Simulation summary

SevenNet-l3i5 (machine-learned potential) predicts that Sc6Se5S (C2/m) (remark: without LO-TO splitting) has a highest optical phonon frequency at Γ of 349 cm^-1.
PET-OMat-S (machine-learned potential) predicts that KCs2I3 (No. 164) (remark: without LO-TO splitting) has a highest optical phonon frequency at Γ of 101 cm^-1.